Simulation summary

Crystal & Symmetry & Case & Theory & Remark & Result \\
\hline
Al$_2$SiZr$_3$ & Fddd & - & r2SCAN & - & mean energy of a set of vacancies 2.74 eV \\
IrNb & P4/mmm & - & r2SCAN & - & mean energy of a set of vacancies 2.25 eV \\
Al$_2$CoGaO$_6$(11-20) & R3 & no spin & r2SCAN & may be polar & surface energy 2.18 J/m2 \\
AsRbTe$_2$Y$_2$ & P-3m1 & - & r2SCAN+rVV10 & - & formation energy -1.68 eV/atom \\
AsSYZn & R3m & - & HSE06+D3 & - & calculated band gap 0.63 eV \\
triclinic Gd1 Ge39 P1 S7 Se32 & P1 & - & r2SCAN & - & volume 24.9 Å³/atom \\
ThV$_{26}$(110) & Im-3m & - & r2SCAN & - & surface energy 2.19 J/m2 \\
Lu$_2$NiSi$_6$ & C2/m & - & r2SCAN & - & calculated band gap 0.00 eV \\
CHfNSc(001) & P4/nmm & - & r2SCAN & - & surface energy 1.44 J/m2 \\
Hf$_2$Se$_6$Zr & P-3m1 & - & r2SCAN+D4 & - & bulk modulus 29 GPa \\
C$_2$TiZr & R-3m & - & LDA & - & shear modulus 180 GPa; Young's modulus 438 GPa \\
B$_2$BeN$_4$Si & Pmn2$_1$ & - & r2SCAN & no self-trapped carrier was found & hole self-trapping energy 0.00 eV \\
Au$_4$Ta$_3$(001) & I4/mmm & - & r2SCAN & - & work function 4.35 eV \\
CoHfLa$_2$O$_6$ & P2$_1$/c & - & r2SCAN+U & - & volume 13.3 Å³/atom \\
CuNSZr & R-3m & - & HSEsol & - & magnetic moment 0.00 μB/atom \\
Rh$_3$Sn$_2$Y & P6/mmm & - & r2SCAN & - & density 9.09 g/cm³; energy above competing phases 89 meV/atom; cohesive energy 5.13 eV/atom; states at Fermi level 0.38 per eV per atom \\
Al$_{13}$Hf$_2$Ti$_5$ & P4/mmm & - & r2SCAN & - & formation energy -0.40 eV/atom \\
GeW2TeSe4 & P3 & - & HSE06 & - & calculated least direct gap 1.72 eV; calculated band gap with spin-orbit coupling 1.43 eV \\
Al$_3$CuNi & P-3m1 & - & r2SCAN & - & bulk modulus 132 GPa \\
Hf2WC3 & P63/mmc & - & r2SCAN & - & shear modulus 216 GPa; Young's modulus 520 GPa \\
kappa-AlCCo$_3$(110) & - & - & r2SCAN & - & work function 4.49 eV \\
Y2Mg2Si2Te & P63/mmc & (10-11) surface & r2SCAN+rVV10 & may be polar & surface energy 1.07 J/m2 \\
Mg8MoSn7Sb16 & P-4 & (100) surface & r2SCAN+rVV10 & - & surface energy 0.60 J/m2 \\
CHg$_2$NZr$_3$ & R3m & - & r2SCAN & - & density 9.89 g/cm³; energy above competing phases 23 meV/atom; cohesive energy 5.31 eV/atom; states at Fermi level 0.35 per eV per atom \\